DFT results

clean Ge(100)-p(2×2) with buckled dimers, surface Ge atom (bonded to 3 Ge, and to Si of the adsorbate; 0.5 Å below the adsorbate-free surface's top heavy atom) beside reacted SiHCl3 (split into Cl2HSi (on Ge) and Cl (on Ge)), adsorbed at an areal density of 0.78/nm² by r²SCAN ΔSCF on r²SCAN+rVV10 geometries (remark: its lab check passed, but had no case like this; a 3p hole stands in for the 3d one; other products may be lower) → core-level Ge 3d5/2 binding energy (from the vacuum level of the adsorbate-free surface, calibrated to one measured line) 33.90 eV, core-level Ge 3d5/2 binding-energy shift (relative to the substrate's own line) 0.10 eV, initial-state part of the Ge 3d5/2 shift (relative to the substrate's own line) 0.00 eV, final-state (screening) part of the Ge 3d5/2 shift (relative to the substrate's own line) 0.10 eV